Calculated properties

(001)-oriented silicon with a chemisorbed hydrogen adlayer (2×1 reconstruction), reaction GeCl2(g) + H* → GeHCl2* (insertion in a surface bond) at a surface Ge atom next to Ge, lateral cell size 2.36 nm² / transition-state theory on HSE06-D3(BJ)//r²SCAN+rVV10 with a ωB97M-V cluster correction (remark: not checked against measurements) / log10 of the rate constant of crossing the barrier in s⁻¹ (from the adsorbed state, 800 °C): 6.5 / log10 of the rate constant of crossing the barrier in s⁻¹ (from the adsorbed state, 1000 °C): 7.5
H-covered Si(001)-2×1, reaction Ga(CH3)3(g) + H* → Ga(CH3)2* + CH4(g) (exchange with a surface group; the two bonds swap partners) at a surface Si atom, 2.36 nm² cell / transition-state theory on HSE06-D3(BJ)//r²SCAN+rVV10 with a CCSD(T) cluster correction (remark: not checked against measurements) / log10 of the rate constant of crossing the barrier in s⁻¹ (from the adsorbed state, 800 °C): 5.8 / log10 of the rate constant of crossing the barrier in s⁻¹ (from the adsorbed state, 1000 °C): 6.8
alpha-cristobalite SiO2 (101) surface, single silanol coverage 4.9 /nm², reaction O-SiH2(NEt2)* + H2O + H2O → O-SiH2(OH)* + HNEt2 + H2O (co-reactant's ligand exchange; following O-H* + SiH2(NEt2)2 → O-SiH2(NEt2)* + HNEt2; the grafted Si is bonded to one O of the surface), lateral cell area of 1.63 nm² / transition-state theory on HSE06-D3(BJ)//r²SCAN+rVV10 (remark: r2SCAN+rVV10 missed its lab check on barriers; a higher saddle may lie on the way) / log10 of the rate constant of crossing the barrier in s⁻¹ (from the adsorbed state, 100 °C): -2.7 / log10 of the rate constant of crossing the barrier in s⁻¹ (from the adsorbed state, 200 °C): 0.2 / log10 of the rate constant of crossing the barrier in s⁻¹ (from the adsorbed state, 300 °C): 2.0 / log10 of the rate constant of crossing the barrier in s⁻¹ (from the adsorbed state, 400 °C): 3.3